Computed values

Compound; Symmetry; Theory; Bulk modulus K [GPa]; experiment
Al8Nb3; C2/m; PBE; 126; -
Zn3Cd2S4Se; R3m; PET-OMat-S (machine-learned potential); 58; -
Nb3As3IBr2; Cm; MACE-MPA-0 (machine-learned potential); 14; -
Na4Se5S; Cm; PET-OMat-S+D3(BJ) (machine-learned potential); 28; -
AgCa; R-3m; PBE; 36; -
AlSc2BP4; Cm; PET-OMat-S (machine-learned potential); 75; -
MgZnBi4O12; Pm; PBEsol; 91; -
Al8AsP3Sb4; I-4m2; PBEsol; 66; -
rhombohedral NbNaO3; R3c; PBEsol; 117; NbNaO3 (Pbcm): bulk modulus 157.5 GPa (298 K)
Al3InAs2Sb2; Pmm2; PBE; 53; -
Ca6Ge2SO; Fm-3m; PBE; 47; -
InGa5P6; P3m1; GFN1-xTB (tight binding); 71; -